MgZn7Se8 (No. 216), V_Se center, Wyckoff 16e, x = 0.63, y = 0.63, z = 0.63 | r2SCAN with HSE06 band edges (remark: further charges may be stable) | E(2+/0) - E_VBM: 1.54 eV | E_CBM - E(2+/0): 0.95 eV
La2MgTiO6 (P21/c), (10-1) surface, ending in O over O and O, from the bulk band edges | DFT-HSE06 | IP: 7.01 eV
La2CuGaSe5 (Cmc21), Si on Ga's site | r2SCAN+rVV10 with HSE06 band edges | E(1+/0) - E_VBM: 1.39 eV | E_CBM - E(1+/0): 0.01 eV
(100) Si2(CN2)N2 surface (No. 41), outermost layer N, subsurface Si, from the bulk band edges | DFT-r2SCAN | IP: 7.08 eV